Q: What does r²SCAN+rVV10 give for calcium lead chloride (CaPb₂Cl₆) (space group P-62m, No. 189)?
A: The magnetic moment is 0.00 μB per atom.